Computed values

Q: What does HSE06 on r2SCAN geometries give for an In atom (neighbours O at 2.05, 2.15, 2.17 and 2.30 Å; H at 1.86 Å; nearest metal Zn at 3.42 Å; 1.86 Å from the defect) at an O vacancy holding one H (charge +1; as H on metal; the missing O was bonded to 2 In and 1 Ga; nearest metals In at 2.0 Å, In at 2.2 Å, Ga at 2.9 Å, In at 3.3 Å and In at 3.9 Å) in In-Ga-Zn oxide (amorphous, 4:1:1 metal atomic ratio) (remark: such values missed their lab check, which had only other elements; a learned potential made the glass; includes a lasting rearrangement of the glass)?
A: The C_Q (e²qQ/h) of ¹¹⁵In is -263 MHz and the EFG asymmetry parameter η is 0.66.